Calculated properties

r2SCAN+rVV10 gives a 180°-twisted HfSe2 bilayer with AbC CbA stacking (under a vertical pressure of 8 GPa, sites lettered from the bottom, anions in capitals) (remark: not checked against measurements) a relative energy (enthalpy) vs. AbC AcB stacking of 353.86 meV per unit cell and an interlayer distance between facing atomic planes of 3.096 angstrom.